{"formula": "Ga₂BN₃", "sg": "Imm2", "case": "(100) face, slab thickness = 7.4 Å", "xc": "DFT-HSE06", "ionization potential [eV]": 6.05}
{"formula": "Ir₂NiRu₅Cu₄", "sg": "Cm", "xc": "MACE-MPA-0 (machine-learned potential)", "shear modulus (Hill average) [GPa]": 108.0, "Young's modulus (Hill average) [GPa]": 280.1, "highest zone-centre vibration of the computed cell [cm⁻¹]": 217.0, "energy of mixing from IrNi3Cu2 and IrRu3Cu2 in the P-3m1 structure [meV/atom]": 13.96, "Poisson's ratio (Hill average)": 0.297, "longitudinal speed of sound in a polycrystal [km/s]": 5.470}
{"formula": "Mn₆Ga₅", "sg": "P6₃/mmc", "xc": "PBEsol+DMFT", "largest lasting moment of a d shell in the paramagnet [μB]": 2.076, "largest instantaneous moment of a d shell [μB]": 2.733}
{"formula": "LaPt2Zn4", "sg": "P42/mnm", "case": "neutral Pt-on-Zn antisite, 28-atom cell", "xc": "DFT-r2SCAN", "density of states within about 0.4 eV of the Fermi level [states/eV per atom]": 0.373}